- glassy InGaZnO4, O atom (neighbours Ga at 1.82 Å (which has 4 O), Zn at 1.92 Å (3 O), Zn at 2.11 Å (6 O), Zn at 2.14 Å (5 O); 5.15 Å from the defect) at an O vacancy holding one H (charge 0; as H on metal; the missing O was bonded to 3 In and 1 Ga; nearest metals Ga at 1.7 Å, In at 2.0 Å, In at 2.3 Å, In at 2.5 Å and Ga at 3.4 Å): LAK on r2SCAN geometries (remark: a learned potential made the glass; this form is never the stable one in HSE06) net s spin on the atom (in its PAW sphere) 0.005 electrons, net p spin on the atom (in its PAW sphere) 0.059 electrons